First-principles data

At the DFT (r2SCAN) level, LaWN3 (lanthanum tungsten nitride) (Amm2, No. 38) shows an absorption of a small sphere in water (400 to 700 nm) of 4.2 μm²/μm³ and an absorption of a small sphere in water (700 to 1350 nm) of 2.8 μm²/μm³.

According to r2SCAN+U+rVV10, TlCu(CO3)(OH) (P63/m, No. 176) has a mean Bader charge (Tl) of 0.77 e, a mean Bader charge (Cu) of 1.28 e, a mean Bader charge (H) of 0.57 e, a mean Bader charge (C) of 2.35 e and a mean Bader charge (O) of -1.24 e.

According to r2SCAN+rVV10, BaSrMgSbAs (Cmc21) has an energy above hull of 50 meV/atom, a cohesive energy of 3.55 eV/atom, a density of 4.47 g/cm³ and a formation energy with spin-orbit coupling of -1.186 eV/atom.

At the r2SCAN+rVV10 level, strontium lanthanum aluminum antimonide (Sr2LaAl2Sb4) (C2/m, No. 12) shows an elastic constant (C11) of 74.4 GPa, an elastic constant (C12) of 20.5 GPa, an elastic constant (C13) of 19.7 GPa, an elastic constant (C22) of 65.1 GPa, an elastic constant (C23) of 36.4 GPa and an elastic constant (C33) of 65.0 GPa.

According to DFT (r2SCAN), VFe6Si5 (Immm) has a log moment slope with log volume of 6.15 and a hydrostatic bulk modulus of 243 GPa.

At the r2SCAN+rVV10 level, lanthanum aluminum selenide (La2AlSe) (Cmcm, No. 63) shows an electrons per atom (filled shells, La 5d) of 2.1, a band centre from the Fermi level (filled shells, La 5d) of -2.04 eV, an electrons per atom (filled shells, La 4f) of 0.1, a band centre from the Fermi level (filled shells, La 4f) of -1.88 eV, an electrons per atom (filled shells, Al 3p) of 2.3 and a band centre from the Fermi level (filled shells, Al 3p) of -1.33 eV.

According to r2SCAN+rVV10, Cs4I3Br (Cmmm) has a calculated least direct gap with spin-orbit coupling of 4.13 eV.

At the GW (G0W0@r2SCAN) level, sodium mercury phosphide (Na4HgP2) (R-3m, No. 166) shows a calculated least direct gap of 2.32 eV, a quasiparticle weight at valence top of 0.73, a quasiparticle weight at conduction bottom of 0.78, a calculated band gap with spin-orbit coupling of 2.06 eV and a calculated least direct gap with spin-orbit coupling of 2.30 eV.

According to DFT (r2SCAN), scandium vanadium tin carbide (Sc4V2Sn3C3) (C2/c, No. 15) has an energy of formation of -0.66 eV/atom.

At the DFT (r2SCAN) level, Ba2Ca3Ag2 intermetallic (C2/m, No. 12) (remark: metallic, and in good metals electrons carry most of the heat) shows a bulk over shear modulus of 2.31, a longitudinal sound speed of 2.83 km/s, a transverse sound speed of 1.48 km/s, a mean sound speed of 1.66 km/s, a Debye temperature of 146 K and a minimum lattice thermal conductivity of 0.28 W/(m K).

According to DFT (r2SCAN), La2O2Se (lanthanum oxyselenide) (P63/mmc, No. 194) has a mean Bader basin volume (La) of 20.0 Å³, a mean Bader basin volume (O) of 15.6 Å³ and a mean Bader basin volume (Se) of 33.4 Å³.

At the r2SCAN+rVV10 level, C4H10N4S2 (P21/c, No. 14) shows an energy above hull of 115 meV/atom, a cohesive energy of 4.13 eV/atom and a density of 1.41 g/cm³.

According to hybrid DFT (HSE06), Cu3O2(PO4) (Cmc21) has a sizes of the largest moments within atomic spheres (Cu) of 0.77 μB.

According to DFT (r2SCAN), IrAsP (P21/c) has a mean electron mass of 0.89 m_e.

According to DFT (r2SCAN), ordered Hf0.25Zr0.75Ru (R-3m, No. 166) has an absorption of a small sphere in water (400 to 700 nm) of 10 μm²/μm³ and an absorption of a small sphere in water (700 to 1350 nm) of 4.6 μm²/μm³.

According to r2SCAN+U, KNiVO4·H2O (Pmn21, No. 31) has an energy above hull of 13 meV/atom and a density of 3.35 g/cm³.

At the DFT (r2SCAN) level, Mn2RhPt intermetallic (I4/mmm, No. 139) shows an energy of formation of -0.60 eV/atom.

According to DFT (r2SCAN), lanthanum palladium platinum antimonide (La2Pd2Pt5Sb) (P4/mbm, No. 127) has a permittivity at 633 nm (ε1) of 1.8 and a permittivity at 633 nm (ε2) of 27.

At the DFT (r2SCAN) level, Cd(SO2)2(AsF6)2 (Fdd2, No. 43) shows a nearest neighbours (S–O) of 1.44 Å, a nearest neighbours (As–F) of 1.71 Å and a nearest neighbours (Cd–F) of 2.28 Å.

According to DFT (r2SCAN), Dy2GeO5 (C2/c, No. 15) has an energy of formation of -3.20 eV/atom.

According to DFT (r2SCAN), La3RuGa intermetallic (Pnma, No. 62) has a nearest neighbours (La–Ru) of 2.47 Å and a nearest neighbours (Ru–Ga) of 2.81 Å.

At the DFT (r2SCAN) level, V2RuPt8 intermetallic (C2/m, No. 12) shows a nearest neighbours (V–Pt) of 2.66 Å and a nearest neighbours (Ru–Pt) of 2.75 Å.

According to DFT (r2SCAN), Nb2Fe5SiB2 (P4/mbm) has a colour CIELAB (L*) of 79, a colour CIELAB (a*) of -1, a colour CIELAB (b*) of 0.00 and a colour CIELAB (C*) of 1.

According to DFT (r2SCAN), La2Pd3Zn4Al (P-4m2) has an electrons per atom (filled shells, Zn 3d) of 10, a band centre from the Fermi level (filled shells, Zn 3d) of -7.40 eV, an electrons per atom (filled shells, Al 3p) of 2.7 and a band centre from the Fermi level (filled shells, Al 3p) of -2.64 eV.

At the hybrid DFT (HSE06) level, magnesium plutonium osmium oxide (Mg2PuOsO8) (Cmmm, No. 65) shows a calculated band gap of 1.27 eV.

According to DFT (r2SCAN), MnPdAu2 intermetallic (P4/mmm, No. 123) has a nearest neighbours (Mn–Au) of 2.83 Å and a nearest neighbours (Pd–Au) of 2.83 Å.

At the DFT (r2SCAN) level, NiZnSi (P4/nmm) shows a volume of 13.2 Å³/atom.

According to r2SCAN+SOC, Cs4HTeI (I4mm, No. 107) has a valence spin splitting of 0.00 meV and a conduction spin splitting of 0.00 meV.

At the r2SCAN+rVV10 level, potassium cadmium telluride (K6CdTe4) (P63mc, No. 186) shows an electron mass (in the ab plane) of 0.30 m_e and an electron mass (along c) of 0.38 m_e.

According to r2SCAN+rVV10 shifted to the HSE06 gap, ordered Mg0.5Cd0.5Te (R3m, No. 160) has a calculated onset above band gap of 0.04 eV, an onset of direct absorption at 10 per μm of 3.19 eV, a direct absorption at 589 nm of 0.00 per μm and an efficiency of an ideal solar cell 0.5 μm thick by direct absorption of 16.8 %.

According to DFT (r2SCAN), Y4CuS2 (Cmcm) has a states at the Fermi level of 0.47 per eV per atom.

According to DFT (r2SCAN), Bi2CuSbS5 (Cmc21, No. 36) has an elastic constant (C44) of 21.4 GPa, an elastic constant (C55) of 19.2 GPa and an elastic constant (C66) of 10.6 GPa.